{"compound": "trigonal Mo3TiS5Se3", "space_group": "P3m1, #156", "method": "rVV10", "calculated band gap [eV]": 0.00}
{"compound": "rhombohedral Li2RbSbBr6", "space_group": "R-3, #148", "system": "ε_biax = +1.6% in the (0001) plane, all other strains zero", "method": "DSH", "calculated band gap [eV]": 4.98}
{"compound": "orthorhombic GaV5", "space_group": "Cmmm, #65", "system": "with the lattice vectors of V5Si", "method": "HSE06", "calculated band gap [eV]": 0.00}
{"compound": "rhombohedral ordered In0.2Al0.8P", "space_group": "R3m, #160", "method": "HSE06", "calculated band gap [eV]": 1.79}
{"compound": "hexagonal Ag3Pd", "space_group": "P6_3/mmc, #194", "method": "LDA (VWN)", "calculated band gap [eV]": 0.00}
{"compound": "chalcopyrite zinc silicon nitride", "system": "ε_biax = +2% in the (110) plane, all other strains zero", "method": "HSE06", "calculated band gap [eV]": 4.39}
{"compound": "tetragonal InAl2P2Bi", "space_group": "I-4m2, #119", "system": "with the lattice vectors of InAl2P2Sb", "method": "r²SCAN+rVV10", "calculated band gap [eV]": 0.85}
{"compound": "C40 chromium disilicide", "space_group": "P6_222, #180", "method": "SCAN", "calculated band gap [eV]": 0.64, "measured": "band gap 0.3 eV (300 K)"}
{"compound": "InMnGaF6", "space_group": "P312", "method": "evGW0@r²SCAN", "calculated band gap [eV]": 6.79}
{"compound": "orthorhombic MgK2H3F", "space_group": "Immm, #71", "system": "at 1.5 gigapascals", "method": "BLYP", "calculated band gap [eV]": 3.91}
{"compound": "trigonal Mo3ZrCN3", "space_group": "P3m1, #156", "method": "PBEsol", "calculated band gap [eV]": 0.00}
{"compound": "rhombohedral ZnSc2O4", "space_group": "R3m, #160", "system": "at 4 gigapascals", "method": "r²SCAN+D3(BJ)", "calculated band gap [eV]": 3.20}
{"compound": "rhombohedral AlInMgO4", "space_group": "R3m, #160", "system": "uniaxially strained by +2% along [0001]", "method": "PBEsol0", "calculated band gap [eV]": 4.86}
{"compound": "tetragonal Co2Mo2W", "space_group": "I4mm, #107", "method": "HSE06", "calculated band gap [eV]": 0.00}
{"compound": "monoclinic CdAsBr", "space_group": "P2_1/m, #11", "method": "HSE06+D3(BJ)", "remark": "doubtful", "calculated band gap [eV]": 0.86}
{"compound": "tetragonal ordered In0.25Ga0.5Al0.25As", "space_group": "I-4, #82", "method": "r²SCAN0", "calculated band gap [eV]": 2.28}
{"compound": "rhombohedral Sc2Se3 (scandium(III) selenide)", "space_group": "R-3, #148", "method": "HSE06", "calculated band gap [eV]": 1.84, "measured": "Sc2Se3 (Fddd): band gap 2.13 eV"}
{"compound": "orthorhombic W3Ta2Hf", "space_group": "Amm2, #38", "system": "with the lattice vectors of TiTa2W3", "method": "r2SCAN", "calculated band gap [eV]": 0.00}
{"compound": "trigonal RhCdTlCl6", "space_group": "P312, #149", "system": "-1% equibiaxial strain in (10-10)", "method": "GW (G0W0@PBEsol)", "calculated band gap [eV]": 3.19}
{"compound": "tetragonal ordered LaP0.5Sb0.5", "space_group": "P4/mmm, #123", "method": "HSE06", "calculated band gap [eV]": 0.00}
{"compound": "trigonal TiMgTeO6", "space_group": "P312, #149", "method": "LDA", "calculated band gap [eV]": 2.30}
{"compound": "monoclinic CuSbTe", "space_group": "C2/c, #15", "system": "with the lattice vectors of AuSbTe", "method": "PBEsol+D3(BJ)", "calculated band gap [eV]": 0.16}
{"compound": "hexagonal Co2La2I", "space_group": "P-6m2, #187", "method": "HSE06", "calculated band gap [eV]": 0.00}
{"compound": "monoclinic ordered Cd0.25Hg0.5Zn0.25S", "space_group": "Cm, #8", "system": "uniaxially strained by -1% along [100]", "method": "HSE06", "calculated band gap [eV]": 1.35}